Computed values

Within PET-OMat-S (machine-learned potential), Pt on the Co site (next to 6 Sc and 3 Zn) in intermetallic ScCoZn (space group P31m) (1 in 9) is found to have a substitution energy of -1.83 eV. Within LDA, Br on the S site (site 5 of 5) in Sn4S5SeTe2 (space group Pm) (1 in 10) (remark: doubtful: it includes the strain energy of another functional's geometry) is found to have a substitution energy of -0.36 eV. Within PET-MAD-S 1.6 (machine-learned potential), Ge substituting for Sb in Nb2CSb (space group R-3m) (1 in 13) is found to have a substitution energy of -0.17 eV. Ge substituting for Te (3-fold site) in SnSb2Te4 (space group R-3m) (1 in 16) was studied in PET-OMat-S (machine-learned potential) (remark: doubtful: it includes the strain energy of another functional's geometry), where its substitution energy equals 1.04 eV.